First-principles data

| Crystal | Symmetry | System | Theory | Median MFP of heat-carrying phonons [nm] | v_median of heat-carrying phonons [km/s] | Median lifetime of the phonons responsible for heat conduction [ps] |
|---|---|---|---|---|---|---|
| AlSiAsS | P3m1, trigonal | at a temperature of 600 K | r2SCAN+rVV10 | 76 | 3.3 | 20 |
| Ti3SnO8 | P2 | at 300 K | r2SCAN | 40 | 3.8 | 8.7 |
| dirhodium trisulfide | R3̄c, rhombohedral | at a temperature of 600 K | r2SCAN | 53 | 3.3 | 14 |
| 9R-BaMnO3 | R-3m | at 600 K | r2SCAN+U | 14 | 2.8 | 5.2 |
| CaNiP2O7 | P-1 | at 300 K | r2SCAN+U | 5.6 | 3.0 | 1.9 |
| Zn₃TeSe₂ | Cc, monoclinic | at a temperature of 300 K | r2SCAN+rVV10 | 140 | 2.2 | 63 |
| alpha-manganese(IV) fluoride | - | at a temperature of 600 K | r2SCAN+U | 10 | 2.2 | 4.5 |
| ordered Mg₀.₂Hg₀.₄Cd₀.₄Te | I4̄m2, tetragonal | at a temperature of 300 K | r2SCAN+rVV10 | 7.5 | 1.2 | 6.4 |
| CaRu₂O₆ (calcium ruthenium oxide) | P3̄1m, trigonal | at a temperature of 600 K | r2SCAN | 10 | 2.8 | 3.5 |
| TmAgSe2 | P212121 | at 300 K | r2SCAN | 27 | 1.6 | 17 |
| Sm₃GaO₆ (samarium gallium oxide) | Cmc2₁, orthorhombic | at a temperature of 600 K | r2SCAN | 29 | 2.7 | 8.4 |
| Ru₄Si₃ (ruthenium silicide) | Pnma, orthorhombic | at a temperature of 300 K | r2SCAN | 18 | 3.0 | 5.7 |
| KSmF₄ (potassium samarium fluoride) | Pnma, orthorhombic | at a temperature of 300 K | r2SCAN | 15 | 2.4 | 5.9 |
| LaCr3(BO3)4 | R32 | at 600 K | r2SCAN+U | 8.4 | 3.0 | 2.8 |
| caesium magnesium fluoride | Pm3̄m, cubic | at a temperature of 300 K | r2SCAN | 17 | 2.7 | 6.7 |
| In4Se3 | Pnnm | at 300 K | r2SCAN+rVV10 | 26 | 1.4 | 17 |
| Rb₂PdF₄ (rubidium palladium fluoride) | P4/mmm, tetragonal | at a temperature of 300 K | r2SCAN | 8.2 | 1.6 | 4.8 |
| RbY(SeO3)2 | Pnma | at 300 K | r2SCAN | 12 | 1.9 | 6.2 |
| Ba₂FeScO₆ (barium iron scandium oxide) | Fm3̄m, cubic | at a temperature of 600 K | r2SCAN+U | 24 | 3.4 | 5.7 |
| CuGaF6 | R-3 | at 600 K | r2SCAN | 14 | 3.4 | 3.8 |
| Na8SnP4 | Fd-3m | at 300 K | r2SCAN | 26 | 2.3 | 10 |
| ordered W₀.₅Mo₀.₅O₂ | Cmmm, orthorhombic | at a temperature of 600 K | r2SCAN+U | 28 | 3.6 | 7.5 |
| Y₄SnTe₄ (yttrium tin telluride) | C2/m, monoclinic | at a temperature of 600 K | r2SCAN+rVV10 | 22 | 1.8 | 11 |
| Ca₂MnGaS₅ (calcium manganese gallium sulfide) | Cmc2₁, orthorhombic | at a temperature of 600 K | r2SCAN | 4.5 | 2.1 | 2.1 |
| PbO2 | Pnma | at 600 K | r2SCAN | 7.5 | 2.2 | 3.6 |
| rhombohedral dysprosium oxide fluoride | - | at a temperature of 600 K | r2SCAN | 9.8 | 2.8 | 3.6 |
| CuScF5 | C2/c | at 300 K | r2SCAN | 4.3 | 2.8 | 1.8 |
| MoTeS | R3m, rhombohedral | at a temperature of 600 K | r2SCAN+rVV10 | 52 | 2.6 | 17 |
| KGdS2 | R-3m | at 600 K | r2SCAN+rVV10 | 11 | 2.3 | 5.2 |
| MgSiS₃ | P2₁/m, monoclinic | at a temperature of 300 K | r2SCAN+rVV10 | 35 | 3.2 | 8.8 |
| Ba₂Cd₂Sb₃ (barium cadmium antimonide) | C2/m, monoclinic | at a temperature of 300 K | r2SCAN+rVV10 | 31 | 1.7 | 17 |
| Sr₂MnAsO₆ | I4/m, tetragonal | at a temperature of 600 K | r2SCAN+U | 7.1 | 3.2 | 2.2 |